Task: estimate the transition-state theory on r2SCAN+rVV10 result for one CO2 molecule in non-crystalline SiO₂ (in the ring of 7 Si and 7 O forming one cell's limiting constriction, whose centre lies 2.06 Å from the nearest atom of the undistorted network, shortest contact 2.55 Å for C···O) (remark: not checked against measurements; a learned potential made the glass; uncertain by an order of magnitude or more; a real film may be far more permeable).
Answer: base-10 logarithm of the gas permeability of that cell in mol/(m·s·Pa) at 200 °C in the dilute limit -22.4, base-10 logarithm of the gas permeability of that cell in mol/(m·s·Pa) at 400 °C in the dilute limit -20.5 and base-10 logarithm of the gas permeability of that cell in mol/(m·s·Pa) at 900 °C in the dilute limit -18.3

Q: What does transition-state theory on r2SCAN+rVV10 give for one HCl molecule in organosilicate glass (SiCOH) with two methyl groups to three Si (modelled as Si27C18O45H54) (at one cell's bottleneck, centred 1.96 Å from the nearest atom of the undisturbed glass, closest contact H to O 1.91 Å) (remark: not checked against measurements; the glass is a bond-switching model; may hold only below about 10^5 Pa; a lower path may be missing; uncertain by an order of magnitude or more; a real film may be far more permeable)?
A: The base-10 logarithm of the gas permeability of that cell in mol/(m·s·Pa) at 25 °C in the dilute limit is -13.0.